Calculated properties

Sb2 cluster adsorbed on monolayer MoS2 (lowest-energy 3D or upright configuration) was studied in r2SCAN+rVV10, where its r_min(Sb-Sb) within the cluster equals 2.48 Å, its distance to the nearest surface S atom equals 3.48 Å, its total Bader charge of the cluster equals 0.06 e, its sum of the Hirshfeld spin moments of the cluster atoms equals 0.0 μB and its metal–support adhesion energy of the whole cluster, with the free cluster held in its adsorbed shape (positive if bound) equals 0.29 eV. Within r2SCAN+rVV10, a 5-atom Sb cluster on Ru(0001) (lowest flat-lying form) is found to have a r_min(Sb-Sb) within the cluster of 3.14 Å, a distance to the nearest surface Ru atom of 2.60 Å, a total Bader charge of the cluster of 0.93 e, a sum of the Hirshfeld spin moments of the cluster atoms of 0.0 μB and a metal–support adhesion energy of the whole cluster, with the free cluster held in its adsorbed shape (positive if bound) of 18.54 eV. Sb4 cluster adsorbed on monolayer WSe2 (lowest-energy 3D or upright configuration) was studied in r2SCAN+rVV10, where its r_min(Sb-Sb) within the cluster equals 2.82 Å, its distance to the nearest surface Se atom equals 3.88 Å, its total Bader charge of the cluster equals 0.07 e, its sum of the Hirshfeld spin moments of the cluster atoms equals 0.0 μB and its metal–support adhesion energy of the whole cluster, with the free cluster held in its adsorbed shape (positive if bound) equals 0.58 eV. Within r2SCAN+rVV10, Sb 3-mer on Si(111) with a complete CH3 termination of one CH3 on every top Si atom (most favorable lying-down configuration) (remark: may include a change of the surface itself) is found to have a r_min(Sb-Sb) within the cluster of 2.70 Å, a distance to the nearest surface H atom of 3.21 Å, a total Bader charge of the cluster of 0.03 e, a sum of the Hirshfeld spin moments of the cluster atoms of 0.9 μB and a metal–support adhesion energy of the whole cluster, with the free cluster held in its adsorbed shape (positive if bound) of 0.39 eV. a 6-atom Sb cluster on Ta(110) (lowest flat-lying form) was studied in r2SCAN+rVV10, where its r_min(Sb-Sb) within the cluster equals 3.07 Å, its distance to the nearest surface Ta atom equals 2.74 Å, its total Bader charge of the cluster equals -2.99 e, its sum of the Hirshfeld spin moments of the cluster atoms equals 0.0 μB and its metal–support adhesion energy of the whole cluster, with the free cluster held in its adsorbed shape (positive if bound) equals 21.83 eV. Sb6 cluster on Ti(0001) (lowest-energy 3D or upright configuration) was studied in PBEsol (remark: the program warned about an electronic state; the slab's magnetism may be an artefact), where its r_min(Sb-Sb) within the cluster equals 2.74 Å, its distance to the nearest surface Ti atom equals 2.58 Å, its sum of the Hirshfeld spin moments of the cluster atoms equals 0.0 μB and its metal–support adhesion energy of the whole cluster, with the free cluster held in its adsorbed shape (positive if bound) equals 13.44 eV.